DFT results

Formula	Symmetry	Method	Result
Zr8Co2Rh	C2/m	r²SCAN	Re ε$_{r}$ at 633 nm wavelength 0.79; ε″(633 nm) 24
Na$_{3}$LiZr$_{2}$Se$_{6}$	#12	r²SCAN	first-order pressure coefficient of the electronic gap -53.1 meV/GPa; calculated dE_g/d ln V 2.16 eV; calculated slope of the minimum direct gap vs. ln(V/V$_{0}$) 1.48 eV; bulk modulus (K) 40.6 GPa